Calculated properties

With LDA on r2SCAN+rVV10 geometries, we obtain for a free-standing (001) film of 6 cation layers cut from polar orthorhombic (Pca21) Hf0.5Zr0.5O2 (polar axis c, Hf and Zr in alternate planes, with 1 × (O²⁻ added on the positive face and O²⁻ taken off on the negative face) per 26 Å² cell, faces named by its polarization as cut) (remark: not checked against measurements; the film left that phase as it relaxed, and what it became depends on the search; rough, as the bare film leaves this phase) a formation energy per surface charge pair, referenced to the bare film (negative values are favorable) of 0.000 eV.
With PBEsol on r2SCAN+rVV10 geometries, we obtain for a freestanding (111)-oriented cubic Fm-3m HfO₂ thin film with a thickness of 5 cation layers (adsorbate density 1 HF/44 Å² on each face) (remark: not checked against measurements; the film left that phase as it relaxed, and what it became depends on the search; the bare film was held to its symmetry) a total-energy change on adsorption per HF added to the pristine slab (negative if stabilizing) of -2.460 eV.
Calculations on a free-standing (110) slab of tetragonal (P42/nmc) ZrO₂ with 6 cation layers (both surfaces with 2 × (2 F in place of one O) per 26 Å² cell each, indexed to a 3.6 Å × 3.6 Å × 5.2 Å cell) with one-shot HSE06 on r2SCAN+rVV10 orbitals and geometries (remark: not checked against measurements; the bare film is only metastable; it may have no barrier to the lower form; only metastable) yield a surface reaction energy for HF on the bare film, per O swapped for 2 F with H₂O eliminated (negative if downhill) of -2.593 eV and a change in ionization potential relative to the bare film (from the bulk VBM, averaged over both surfaces) of 0.15 eV.
Calculations on a free-standing (0001) film of 6 cation layers cut from wurtzite (P63mc) AlN (2×2 cell, with 3 × (Cl⁻ added on the positive face and H⁺ added on the negative face) per 33 Å² cell) with PBEsol on r2SCAN+rVV10 geometries (remark: not checked against measurements; the bare film is only metastable) yield an E_ads per charge pair put on the faces of the bare film by taking up HCl (negative if favourable) of -4.936 eV.